Computed values

[rev-vdW-DF2] CN_ad → C_ad + N_ad on the (100) surface of Rh (remark: not checked against measurements): reaction energy with each species adsorbed separately = -0.56 eV
[PBEsol] InGaZnO4 (amorphous, surface OH: 6.9 nm⁻²), band of the bend of OH bonded to Ga and In (mixed with the bend of OH bonded to two Zn; the 3rd highest in wavenumber of 3 such; 2 modes per cell) at the reacting site before the step O-H* + O-SiH2(NEt2)* → (O)2SiH2* + HNEt2 (earlier: SiH2(NEt2)2 binds at O-H and loses NEt2 as HNEt2), computational cell 1.2 nm² in area (remark: not checked against measurements; one small patch, and a learned potential made the glass): infrared band strength per cell for out-of-plane polarisation = 14 km/mol
[ωB97M-V/SMD//B3LYP-D4] intermediate in the aqueous cleavage of the Ge-Ge bond of Ge(OGeH3)(GeH3)2-GeH3 (a cluster model of germanium under its native oxide) by HF2⁻, 3 further explicit waters, etchant at 1 mol/L, direct path with no adduct; at this point: with the bond broken and a new group on the center: Wiberg bond index of the Ge–Ge bond to the leaving group = 0.04, IAO partial charge of the central Ge = 0.90 e, IAO partial charge of the leaving germanium atom = -0.36 e, WBI of the newly formed Ge–F bond = 0.52
[ωB97M-V//ωB97X-D3(BJ)] the product complex of the gas-phase ligand exchange In(C2H5)F2 + Zn(C2H5)2 → In(C2H5)2F + Zn(C2H5)F, singlet (remark: not checked against measurements): enthalpy change from the free reactants at 298 K = -200.4 kJ mol⁻¹
[transition-state theory on r2SCAN+rVV10] S adatom on Cu(110) (remark: this method missed its lab check on barriers): k_hop per path along the easiest direction (T = 25 °C) = 400000 s⁻¹, k_hop per path along the easiest direction (T = 100 °C) = 9.7e+06 s⁻¹, k_hop per path along the easiest direction (T = 250 °C) = 3.6e+08 s⁻¹, k_hop per path along the easiest direction (T = 400 °C) = 2.7e+09 s⁻¹
[PBEsol on HSE06 geometries] bixbyite In2O3 [Ia-3], Bi on In's site, charge +1, spin 1/2, on the In site with 6 O at a mean 2.19 Å, about C2 symmetry: spin population summed over all Bi atoms = 0.16 electrons, spin population summed over all In atoms = 0.04 electrons, spin population summed over all O atoms = 0.80 electrons
[r2SCAN on HSE06 geometries] ordered Hf0.5Zr0.5O2 [Pc, #7], N_O-Ta_Hf pair, polar orthorhombic phase, Hf and Zr in alternate (001) planes, charge +1, spin 1/2, on the O site with 2 Hf and 1 Zr at a mean 2.11 Å, about C1 symmetry, nucleus: Zr with 6 O at 2.03 to 2.26 Å and 1 N at 2.28 Å, 2.28 Å from the atom with the most spin (remark: hardly checked against measurements for such a metal; this charge is never the stable one; the isotropic part is numerically unsure by about 3 MHz; the isotropic part lacks core polarization; in a test radical the isotropic part was over 25% off the all-electron value): ⁹¹Zr isotropic hyperfine coupling constant = 9.79 MHz
[PBEsol] adsorbate-free Mo(110), band of the rock of CH2 bonded to C and Ru (mixed with the rock of CH3 bonded to C; the lower in wavenumber of 2 such; one mode per cell) at the reacting site after the step Ru(dmbd)(CO)3 → Ru(dmbd)(CO)2* + CO* (dmbd = 2,3-dimethylbutadiene), computational cell 1.1 nm² in area (remark: not checked against measurements; the product may have lower forms): infrared band strength per cell for out-of-plane polarisation = 1.5 km/mol
[HSE06] quartz (silica) [P3221, #154], Zr_Si-Zr_Si pair, charge +1, spin 1/2, about C1 symmetry, nucleus: Si with 4 O at 1.61 Å, 4.24 Å from the atom with the most spin: Voronoi atomic spin population ρ = 0.000 electrons
[r²SCAN] ruthenium aluminide [Pm-3m, #221], indium diffusion by exchange with a vacancy, Ru-site substitutional–vacancy pair, vacancy also on the Ru site (remark: this method missed its lab check; an upper bound): activation energy of diffusion at a fixed vacancy concentration = 2.14 eV
[RPBE on r2SCAN geometries] zirconium carbide [Fm-3m, #225], antimony diffusion by exchange with a vacancy, C-site substitutional–vacancy pair, vacancy also on the C site (remark: the same calculation in r2SCAN missed its lab check): activation energy of diffusion at a fixed vacancy concentration = 2.93 eV
[transition-state theory with Eckart tunneling on r2SCAN-D4//ωB97X-D3(BJ)] the gas-phase protolysis Sc(Me-amd)Cp2 + HI → Sc(Me-amd)CpI + CpH, Me-amd: N,N'-dimethylacetamidinate (remark: the same calculation in ωB97M-V missed its lab check on rates): log₁₀ of the rate coefficient in cm³ molecule⁻¹ s⁻¹ at 100 °C in the high-pressure limit = -16.9, log₁₀ of the rate coefficient in cm³ molecule⁻¹ s⁻¹ at 200 °C in the high-pressure limit = -16.4, log₁₀ of the rate coefficient in cm³ molecule⁻¹ s⁻¹ at 300 °C in the high-pressure limit = -16.1, log₁₀ of the rate coefficient in cm³ molecule⁻¹ s⁻¹ at 400 °C in the high-pressure limit = -15.8
[PBE0-D3(BJ)/SMD//B3LYP-D4] aqueous GaF2(H2O)-NHGa(OH)2(H2O) + HCl reaction (Ga–N cleavage, GaN cluster model), explicit solvation by 3 extra waters, 1 molar etchant in preassociated form, bond from metal to entering group formed first (remark: this method missed its lab check; includes the metal's uptake of water; the metal may hold too few waters; forms with a further bridge, which can be much lower, were left out): Gibbs free energy of association of the separated reactants into the reactant complex at 25 °C = -22.8 kJ mol⁻¹, free energy of the Ga–Cl bond-forming transition state TS1 relative to the isolated reactants at 25 °C = -9.1 kJ mol⁻¹, Gibbs energy with respect to the infinitely separated reactants of the intermediate with the bond intact and a new group other than water coordinated to the metal at 25 °C = -40.8 kJ mol⁻¹, G_rel of transition state 2 (H transfer and Ga–N bond rupture, 25 °C, zero at the isolated reactants) = 32.3 kJ mol⁻¹, relative Gibbs energy of the post-reaction complex (25 °C, separated reactants as zero) = -54.5 kJ mol⁻¹
[r²SCAN] clean (111) surface of platinum, one impact of a neutral 4 eV Xe atom, incidence angle 45° from the surface normal, impact parameters 0.89 and 1.11 Å to two top-layer Pt atoms, slab at 0 K, at peak force on the projectile (remark: not checked against measurements; one trajectory, not a mean): potential energy change ΔE_pot from the resting slab and far-off projectile = 1.94 eV
[harmonic transition-state theory on RPBE//rev-vdW-DF2] dissociative step Si2Cl6* → 2 SiCl3* on the Si-terminated TaSi2(10-12) slab precovered to 7.9 Cl nm⁻², slab area 1.53 × 10⁻¹⁴ cm² per cell (remark: the barrier may be too high, as the path starts above the reactants' lowest state; the surface itself rearranges; counts from the reactant's rearranged layer; the top may be too high, as its layer is in a higher form than the reactant's; may include a further rebuilding of the surface; DFT didn't follow the whole path; may be too fast, as any rise to the separated fragments isn't counted): log10 of the reactive sticking coefficient at 300 °C, neglecting site blocking by the layer = -48.2
[r2SCAN on HSE06 geometries] monoclinic gallium oxide, Ag_Ga defect, charge -1, spin 1/2, on the Ga site with 6 O at a mean 2.00 Å, about C1 symmetry, nucleus: Ag with 6 O at 2.08 to 2.41 Å, part of the defect and with the most spin (remark: transition-metal guests' couplings missed their lab check; the orbital term is left out, and may be large): isotropic hyperfine coupling constant of ¹⁰⁷Ag = 101 MHz, b(¹⁰⁷Ag) (A∥ = a + 2b) = 32.5 MHz